Calculated properties

gas-phase proton-transfer reaction InCl3 + CH3OH → In(CH3O)Cl2 + HCl
functional: ωB97X-D3(BJ)
In-Cl distance (reacting bond in the first reactant): 2.28 Å
In-Cl Mayer bond order (reacting bond in the first reactant): 1.06
Hirshfeld charge on the In in the first reactant: 0.67 e
H-O distance (reacting bond in the second reactant): 0.96 Å
H-O Mayer bond order (reacting bond in the second reactant): 0.98

product complex for the gas-phase ligand-exchange reaction InCl3 + AlH(CH3)2 → InHCl2 + Al(CH3)2Cl, spin multiplicity 1
functional: ωB97X-D3(BJ)
In-Cl distance (bond that the reaction breaks): 2.49 Å
In-Cl Mayer bond order (bond that the reaction breaks): 0.51
Al-H distance (bond that the reaction breaks): 4.66 Å
Al-H Mayer bond order (bond that the reaction breaks): 0.00
In-H distance (bond that the reaction forms): 1.69 Å
In-H Mayer bond order (bond that the reaction forms): 0.95